Relaxed structures from a DFT study of a free-standing (111) film of 6 cation layers cut from monoclinic (P21/c) ZrO2; bare, doped with 1 Ti for Zr per 49 Å² cell

They can include metastable forms, forms that only their symmetry keeps from distorting, and reference structures, such as a clean host or a free molecule. Many lattices were held, and may come from another functional. Learned potentials proposed many of the starting structures, and made any amorphous part.

A film (48 O, 1 Ti and 23 Zr atoms), relaxed in r2SCAN+rVV10:
72
Lattice="7.3283 0 0 -3.1496 6.743 0 0 0 30.4" pbc="T T F"
O -1.159 6.091 7
O -0.321 1.212 7.336
O 1.77 5.41 7.266
O 3.486 2.053 7.518
Zr 1.658 1.05 7.948
Zr 5.249 0.647 8.006
Zr -0.133 4.852 8.196
Zr 3.2 4.104 8.27
O 1.288 3.221 8.612
O 5.268 4.101 8.653
O 0.147 6.645 9.125
O 3.126 5.962 9.274
O 5.512 1.616 9.795
O 1.123 0.962 10
O 3.284 3.402 10.222
O -0.153 4.399 10.406
Zr 5.308 3.407 10.735
Zr 1.366 2.938 10.851
Zr 6.569 0.211 11.026
Zr -0.478 6.504 11.136
O -2.375 5.512 11.468
O 1.515 6.548 11.661
O -0.46 2.203 11.864
O 2.394 1.514 12.128
O 1.839 3.967 12.579
O 4.709 3.254 12.82
O -0.411 5.621 13.098
O 3.489 6.683 13.261
Zr 1.582 5.706 13.632
Zr -2.327 5.218 13.694
Zr 6.263 2.052 13.936
Zr 2.839 2.533 13.859
O 4.358 1.079 14.306
O 0.921 2.143 14.485
O 3.127 4.5 14.712
O -1.361 3.782 14.987
O -1.866 6.277 15.416
O 0.971 5.566 15.693
O 6.333 1.151 15.913
O 2.89 2.247 16.092
Zr 4.408 0.792 16.548
Zr 0.99 1.262 16.46
Zr -0.909 4.855 16.71
Zr 2.517 4.364 16.773
O 0.598 3.37 17.126
O 4.5 4.453 17.304
O 2.537 0.082 17.587
O 2.231 6.088 17.848
O 4.883 1.825 18.251
O 0.386 1.115 18.55
O 2.572 3.493 18.732
O -0.854 4.575 18.919
Zr 0.643 3.102 19.314
Zr 4.567 3.563 19.27
Zr 5.883 0.394 19.559
Zr -1.208 6.697 19.708
O 4.255 5.646 19.982
O 3.956 0.027 20.218
O 6.113 2.386 20.383
O 1.699 1.774 20.663
O 0.904 4.171 21.051
O 3.928 3.382 21.296
O -1.171 5.988 21.736
O 6.032 0.125 21.757
Ti 1.725 2.971 22.181
Zr 4.217 5.201 22.183
Zr 0.898 6.085 22.188
Zr 5.547 2.308 22.457
O 0.296 2.333 22.983
O 3.996 1.154 23.053
O 2.264 4.66 23.052
O 5.252 4.016 23.4

A film (48 O, 1 Ti and 23 Zr atoms), relaxed in r2SCAN+rVV10:
72
Lattice="7.3283 0 0 -3.1496 6.743 0 0 0 30.3" pbc="T T F"
O -1.149 6.093 6.996
O -0.311 1.214 7.333
O 1.78 5.413 7.262
O 3.496 2.055 7.516
Zr 1.667 1.052 7.945
Zr 5.259 0.65 8.003
Zr -0.124 4.854 8.192
Zr 3.21 4.108 8.267
O 1.298 3.224 8.609
O 5.277 4.104 8.65
O 0.156 6.646 9.122
O 3.136 5.965 9.271
O 5.522 1.619 9.792
O 1.132 0.964 9.996
O 3.294 3.404 10.219
O -0.144 4.4 10.403
Zr 5.317 3.408 10.735
Zr 1.376 2.94 10.846
Zr 6.578 0.214 11.023
Zr -0.469 6.504 11.133
O -2.366 5.514 11.465
O 1.525 6.548 11.657
O -0.45 2.204 11.862
O 2.402 1.514 12.125
O 1.848 3.967 12.575
O 4.718 3.254 12.818
O -0.402 5.623 13.094
O 3.497 6.684 13.259
Zr 1.591 5.706 13.626
Zr -2.317 5.221 13.693
Zr 6.273 2.052 13.934
Zr 2.846 2.529 13.857
O 4.367 1.078 14.304
O 0.93 2.147 14.488
O 3.136 4.498 14.708
O -1.348 3.785 14.981
O -1.859 6.279 15.413
O 0.98 5.564 15.688
O 6.338 1.159 15.916
O 2.9 2.243 16.095
Zr 4.416 0.788 16.549
Zr 0.996 1.262 16.471
Zr -0.889 4.849 16.701
Zr 2.524 4.359 16.764
O 0.618 3.374 17.136
O 4.517 4.453 17.295
O 2.54 0.069 17.583
O 2.249 6.083 17.837
O 4.88 1.81 18.266
O 0.385 1.114 18.553
O 2.596 3.497 18.727
O -0.84 4.555 18.922
Zr 4.588 3.571 19.242
Zr 0.694 3.114 19.364
Zr 5.899 0.374 19.557
Zr -1.233 6.641 19.696
O 4.238 5.643 19.989
O 0.811 6.691 20.187
O 6.134 2.377 20.393
O 1.738 1.717 20.62
O 1.003 4.13 21.105
O 3.971 3.443 21.259
O -1.206 5.922 21.725
O 6.002 0.129 21.776
Ti 4.237 5.096 22.15
Zr 0.924 5.984 22.097
Zr 5.621 2.279 22.405
Zr 2.028 2.709 22.372
O 3.786 1.299 22.861
O 2.462 4.696 23.038
O 0.229 2.265 23.074
O 5.166 4.088 23.304

A film (48 O, 1 Ti and 23 Zr atoms), relaxed in r2SCAN+rVV10:
72
Lattice="7.3283 0 0 -3.1496 6.743 0 0 0 30.2" pbc="T T F"
O -1.169 6.124 7.023
O 1.761 5.446 7.288
O -0.33 1.25 7.359
O 3.478 2.086 7.542
Zr 5.24 0.685 8.026
Zr 1.649 1.084 7.97
Zr -0.142 4.886 8.219
Zr 3.192 4.142 8.293
O 1.281 3.256 8.633
O 5.259 4.133 8.674
O 0.137 6.678 9.148
O 3.122 5.999 9.292
O 5.499 1.647 9.819
O 1.113 0.994 10.02
O 3.275 3.442 10.245
O -0.163 4.429 10.429
Zr 5.299 3.438 10.757
Zr 1.358 2.968 10.869
Zr 6.559 0.241 11.047
Zr -0.488 6.535 11.158
O -2.383 5.545 11.491
O 1.509 6.568 11.68
O -0.467 2.23 11.884
O 2.393 1.547 12.143
O 1.82 3.99 12.605
O 4.701 3.284 12.841
O -0.423 5.664 13.125
O 3.478 6.709 13.287
Zr -2.334 5.249 13.721
Zr 1.573 5.73 13.652
Zr 2.829 2.553 13.882
Zr 6.256 2.077 13.953
O 4.354 1.104 14.326
O 0.915 2.158 14.508
O 3.118 4.516 14.731
O -1.354 3.813 14.995
O -1.896 6.293 15.456
O 0.963 5.594 15.715
O 6.316 1.207 15.944
O 2.884 2.252 16.122
Zr 0.975 1.291 16.499
Zr 4.41 0.804 16.569
Zr -0.917 4.85 16.731
Zr 2.504 4.378 16.788
O 0.6 3.398 17.147
O 4.503 4.429 17.322
O 2.529 0.075 17.616
O 2.276 6.113 17.844
O 4.853 1.804 18.324
O 0.364 1.152 18.574
O 2.557 3.526 18.738
O -0.858 4.536 18.962
Zr 4.55 3.559 19.289
Zr 0.679 3.13 19.414
Zr 5.893 0.394 19.585
Zr -1.185 6.663 19.692
O 4.305 5.676 19.997
O 0.832 6.624 20.194
O 6.073 2.371 20.516
O 1.744 1.705 20.618
O 3.744 3.492 21.189
O 0.969 4.089 21.185
O 6.021 0.051 21.764
O -1.145 5.991 21.817
Zr 4.259 5.166 22.154
Zr 0.943 5.987 22.158
Ti 5.783 2.176 22.443
Zr 2.071 2.686 22.381
O 3.931 1.298 22.815
O 0.22 2.031 23.01
O 5.38 3.746 23.177
O 2.398 4.637 23.177

A film (48 O, 1 Ti and 23 Zr atoms), relaxed in r2SCAN+rVV10:
72
Lattice="7.3283 0 0 -3.1496 6.743 0 0 0 30.3" pbc="T T F"
O -1.21 6.139 7.002
O -0.37 1.268 7.338
O 1.722 5.461 7.267
O 3.438 2.101 7.522
Zr 1.607 1.099 7.949
Zr 5.199 0.7 8.007
Zr -0.181 4.901 8.198
Zr 3.154 4.157 8.272
O 1.243 3.272 8.614
O 5.223 4.146 8.654
O 0.1 6.692 9.126
O 3.087 6.017 9.268
O 5.457 1.661 9.801
O 1.077 1.011 10.001
O 3.238 3.465 10.225
O -0.199 4.445 10.41
Zr 5.264 3.455 10.737
Zr 1.324 2.983 10.849
Zr 6.521 0.255 11.027
Zr -0.523 6.552 11.139
O -2.419 5.562 11.471
O 1.473 6.577 11.66
O -0.502 2.243 11.862
O 2.371 1.569 12.115
O 1.779 4.003 12.591
O 4.668 3.3 12.823
O -0.464 5.694 13.111
O 3.439 6.721 13.272
Zr 1.535 5.741 13.636
Zr -2.371 5.26 13.702
Zr 6.222 2.093 13.933
Zr 2.794 2.57 13.863
O 4.321 1.12 14.311
O 0.887 2.152 14.476
O 3.087 4.525 14.719
O -1.374 3.83 14.972
O -1.962 6.279 15.457
O 0.929 5.608 15.688
O 6.278 1.269 15.936
O 2.846 2.265 16.105
Zr 4.375 0.83 16.543
Zr 0.953 1.283 16.465
Zr -0.939 4.842 16.726
Zr 2.492 4.402 16.784
O 0.613 3.422 17.158
O 4.475 4.413 17.325
O 2.529 0.052 17.575
O 2.259 6.171 17.777
O 4.755 1.901 18.337
O 0.355 1.117 18.492
O 2.616 3.583 18.763
O -0.973 4.479 18.927
Ti 4.48 3.548 19.149
Zr 0.631 3.096 19.366
Zr 5.873 0.384 19.555
Zr -1.238 6.618 19.64
O 4.219 5.661 19.93
O 0.808 6.571 20.127
O 6.216 2.283 20.381
O 1.757 1.689 20.532
O 4.034 3.376 21.076
O 0.929 4.056 21.113
O -1.183 5.961 21.71
O 5.942 0.048 21.756
Zr 4.23 5.144 22.084
Zr 0.89 5.906 22.079
Zr 2.019 2.599 22.341
Zr 5.627 2.226 22.379
O 3.76 1.254 22.8
O 0.27 2.045 23.024
O 2.369 4.575 23.045
O 5.253 3.921 23.298

A film (48 O, 1 Ti and 23 Zr atoms), relaxed in r2SCAN+rVV10:
72
Lattice="7.3283 0 0 -3.1496 6.743 0 0 0 30.4" pbc="T T F"
O -1.163 6.129 7.019
O 1.767 5.453 7.288
O -0.324 1.255 7.356
O 3.484 2.092 7.539
Zr 5.245 0.692 8.027
Zr 1.655 1.088 7.967
Zr -0.136 4.892 8.217
Zr 3.199 4.148 8.291
O 1.287 3.262 8.632
O 5.266 4.14 8.674
O 0.141 6.683 9.146
O 3.127 6.004 9.291
O 5.504 1.654 9.819
O 1.119 1 10.019
O 3.28 3.446 10.243
O -0.156 4.434 10.428
Zr 5.304 3.446 10.761
Zr 1.364 2.972 10.867
Zr 6.565 0.246 11.047
Zr -0.484 6.54 11.158
O -2.379 5.551 11.491
O 1.513 6.572 11.679
O -0.462 2.236 11.884
O 2.396 1.55 12.145
O 1.832 3.996 12.602
O 4.706 3.29 12.845
O -0.419 5.663 13.125
O 3.481 6.714 13.287
Zr 1.577 5.731 13.649
Zr -2.33 5.258 13.731
Zr 2.831 2.562 13.884
Zr 6.258 2.083 13.951
O 4.353 1.104 14.323
O 0.917 2.175 14.507
O 3.118 4.523 14.742
O -1.356 3.813 15.003
O -1.896 6.295 15.461
O 0.962 5.587 15.714
O 6.318 1.22 15.937
O 2.888 2.261 16.122
Zr 4.409 0.806 16.549
Zr 0.976 1.305 16.5
Zr -0.897 4.84 16.737
Zr 2.5 4.38 16.8
O 0.629 3.402 17.169
O 4.508 4.428 17.342
O 2.528 0.072 17.598
O 2.301 6.136 17.823
O 4.811 1.817 18.294
O 0.385 1.21 18.559
O 2.516 3.538 18.799
O -0.789 4.516 18.945
Zr 4.637 3.569 19.277
Ti 0.795 3.144 19.391
Zr 5.914 0.443 19.547
Zr -1.203 6.68 19.638
O 4.271 5.686 19.973
O 0.817 6.707 20.166
O 6.128 2.395 20.408
O 1.694 1.756 20.545
O 0.967 4.093 20.989
O 3.941 3.437 21.259
O -1.173 5.997 21.733
O 5.969 0.126 21.778
Zr 0.882 5.991 22.08
Zr 4.222 5.234 22.176
Zr 1.992 2.684 22.334
Zr 5.591 2.294 22.429
O 3.748 1.275 22.84
O 0.238 2.153 23.035
O 2.279 4.662 23.054
O 5.237 4.003 23.381

A film (48 O, 1 Ti and 23 Zr atoms), relaxed in r2SCAN+rVV10:
72
Lattice="7.3283 0 0 -3.1496 6.743 0 0 0 30.3" pbc="T T F"
O -1.158 6.117 6.991
O -0.319 1.243 7.326
O 1.772 5.439 7.257
O 3.49 2.079 7.51
Zr 1.659 1.077 7.938
Zr 5.251 0.678 7.995
Zr -0.13 4.879 8.188
Zr 3.205 4.134 8.26
O 1.293 3.249 8.602
O 5.272 4.124 8.643
O 0.149 6.671 9.117
O 3.135 5.992 9.26
O 5.509 1.639 9.788
O 1.126 0.988 9.99
O 3.287 3.436 10.213
O -0.15 4.422 10.398
Zr 5.311 3.43 10.726
Zr 1.371 2.962 10.84
Zr 6.572 0.234 11.015
Zr -0.474 6.53 11.13
O -2.369 5.538 11.46
O 1.522 6.561 11.652
O -0.456 2.223 11.852
O 2.405 1.542 12.113
O 1.832 3.987 12.575
O 4.711 3.276 12.81
O -0.409 5.66 13.098
O 3.489 6.701 13.253
Zr 1.586 5.725 13.625
Zr -2.325 5.239 13.685
Zr 6.264 2.068 13.92
Zr 2.837 2.552 13.857
O 4.358 1.097 14.296
O 0.924 2.152 14.473
O 3.128 4.513 14.706
O -1.333 3.808 14.958
O -1.885 6.283 15.418
O 0.996 5.594 15.712
O 6.325 1.192 15.901
O 2.894 2.258 16.094
Zr 4.419 0.806 16.545
Zr 0.981 1.278 16.461
Zr -0.902 4.851 16.69
Zr 2.523 4.38 16.782
O 0.605 3.394 17.122
O 4.518 4.403 17.267
O 2.543 0.074 17.563
O 2.325 6.14 17.874
O 4.883 1.766 18.29
O 0.352 1.11 18.509
O 2.575 3.504 18.706
O -0.878 4.556 18.92
Zr 4.567 3.548 19.234
Zr 0.648 3.084 19.345
Ti 5.805 0.386 19.489
Zr -1.267 6.672 19.615
O 4.176 5.718 19.927
O 0.906 6.681 20.078
O 6.121 2.285 20.328
O 1.78 1.721 20.55
O 0.936 4.089 21.092
O 3.972 3.437 21.22
O -1.152 5.984 21.64
O 5.968 0.116 21.716
Zr 0.939 5.974 22.042
Zr 4.245 5.244 22.128
Zr 2.013 2.681 22.345
Zr 5.612 2.272 22.38
O 3.777 1.277 22.813
O 0.265 2.091 23.01
O 2.35 4.672 23.059
O 5.296 3.997 23.309

A film (48 O, 1 Ti and 23 Zr atoms), relaxed in r2SCAN+rVV10:
72
Lattice="7.3283 0 0 -3.1496 6.743 0 0 0 30.3" pbc="T T F"
O -1.167 6.136 6.992
O -0.327 1.278 7.33
O 1.771 5.462 7.254
O 3.484 2.097 7.514
Zr 1.652 1.096 7.937
Zr 5.246 0.699 7.998
Zr -0.133 4.899 8.183
Zr 3.207 4.16 8.255
O 1.296 3.272 8.601
O 5.275 4.126 8.627
O 0.152 6.684 9.117
O 3.15 6.018 9.25
O 5.471 1.636 9.809
O 1.125 1.015 9.978
O 3.282 3.503 10.218
O -0.151 4.438 10.39
Zr 5.318 3.443 10.713
Zr 1.37 2.987 10.818
Zr 6.581 0.237 11.024
Zr -0.446 6.561 11.14
O -2.328 5.579 11.471
O 1.532 6.541 11.677
O -0.435 2.22 11.83
O 2.433 1.603 12.065
O 1.789 4.076 12.598
O 4.719 3.286 12.756
O -0.323 5.69 13.101
O 3.422 6.657 13.233
Ti 1.559 5.688 13.503
Zr -2.326 5.247 13.662
Zr 2.865 2.568 13.837
Zr 6.264 2.046 13.888
O 4.365 1.104 14.236
O 0.945 2.117 14.402
O 3.176 4.511 14.637
O -1.332 3.802 14.9
O -1.861 6.287 15.36
O 1.031 5.57 15.509
O 6.353 1.209 15.86
O 2.911 2.259 16.029
Zr 4.434 0.776 16.424
Zr 1.014 1.283 16.397
Zr -0.863 4.848 16.62
Zr 2.552 4.383 16.671
O 0.648 3.401 17.046
O 4.55 4.444 17.214
O 2.58 0.063 17.488
O 2.275 6.103 17.717
O 4.867 1.801 18.184
O 0.413 1.126 18.454
O 2.611 3.539 18.656
O -0.823 4.551 18.848
Zr 4.605 3.554 19.169
Zr 0.716 3.118 19.293
Zr 5.902 0.388 19.458
Zr -1.181 6.656 19.58
O 4.279 5.671 19.902
O 0.845 6.649 20.091
O 6.156 2.355 20.311
O 1.779 1.709 20.515
O 0.995 4.097 21.051
O 3.986 3.421 21.186
O 5.988 0.099 21.699
O -1.139 5.969 21.658
Zr 0.931 5.959 22.046
Zr 4.264 5.213 22.112
Zr 2.036 2.67 22.31
Zr 5.628 2.273 22.364
O 3.797 1.27 22.795
O 0.277 2.102 22.977
O 2.364 4.653 23.047
O 5.296 3.977 23.308

A film (48 O, 1 Ti and 23 Zr atoms), relaxed in r2SCAN+rVV10:
72
Lattice="7.3283 0 0 -3.1496 6.743 0 0 0 30.4" pbc="T T F"
O -1.165 6.107 7.025
O 1.763 5.434 7.3
O -0.327 1.239 7.369
O 3.481 2.068 7.55
Zr 5.244 0.676 8.046
Zr 1.652 1.065 7.972
Zr -0.138 4.869 8.222
Zr 3.198 4.13 8.294
O 1.286 3.238 8.634
O 5.266 4.114 8.677
O 0.132 6.659 9.158
O 3.135 5.983 9.296
O 5.488 1.624 9.841
O 1.113 0.976 10.028
O 3.275 3.447 10.249
O -0.155 4.409 10.434
Zr 5.302 3.434 10.77
Zr 1.365 2.949 10.859
Zr 6.574 0.203 11.063
Zr -0.496 6.519 11.166
O -2.357 5.529 11.498
O 1.515 6.525 11.698
O -0.467 2.2 11.881
O 2.449 1.553 12.119
O 1.786 3.968 12.607
O 4.726 3.356 12.85
O -0.489 5.648 13.161
O 3.561 6.635 13.28
Zr 1.647 5.707 13.643
Ti -2.216 5.241 13.707
Zr 6.283 2.08 13.922
Zr 2.875 2.578 13.856
O 4.39 1.096 14.276
O 0.936 2.158 14.477
O 3.144 4.514 14.714
O -1.364 3.85 14.911
O -1.934 6.244 15.337
O 0.969 5.579 15.669
O 6.325 1.232 15.911
O 2.899 2.238 16.076
Zr 0.987 1.258 16.419
Zr 4.415 0.794 16.518
Zr 2.522 4.364 16.745
Zr -0.909 4.838 16.663
O 0.612 3.378 17.101
O 4.519 4.422 17.276
O 2.518 0.05 17.521
O 2.28 6.108 17.786
O 4.829 1.795 18.264
O 0.383 1.117 18.506
O 2.582 3.529 18.721
O -0.852 4.546 18.903
Zr 4.579 3.557 19.241
Zr 0.683 3.105 19.341
Zr 5.884 0.382 19.527
Zr -1.21 6.65 19.632
O 4.255 5.662 19.967
O 0.816 6.64 20.143
O 6.128 2.354 20.375
O 1.745 1.698 20.573
O 0.966 4.088 21.104
O 3.955 3.416 21.252
O -1.169 5.959 21.716
O 5.959 0.092 21.759
Zr 0.899 5.949 22.099
Zr 4.233 5.207 22.18
Zr 5.591 2.266 22.427
Zr 1.998 2.664 22.365
O 3.764 1.261 22.851
O 0.242 2.095 23.037
O 2.33 4.646 23.106
O 5.263 3.97 23.375
